According to r2SCAN meta-GGA, MnNi2Ir in P4/mmm has a reflectance (450 nm) of 65 %, a reflectance (550 nm) of 64 %, a reflectance (633 nm) of 62 % and a reflectance (650 nm) of 62 %.
At the r2SCAN meta-GGA level, VCr5Ge2 in P-4m2 shows a reflectance (450 nm) of 65 %, a reflectance (550 nm) of 64 %, a reflectance (633 nm) of 65 % and a reflectance (650 nm) of 65 %.
At the r2SCAN+rVV10 level, Th3PaSe4 in I4/mmm shows a reflectance (450 nm) of 25 %, a reflectance (550 nm) of 58 %, a reflectance (633 nm) of 71 % and a reflectance (650 nm) of 72 %.
At the r2SCAN meta-GGA level, Ca2Pt8P in Amm2 shows a reflectance (450 nm) of 56 %, a reflectance (550 nm) of 61 %, a reflectance (633 nm) of 63 % and a reflectance (650 nm) of 63 %.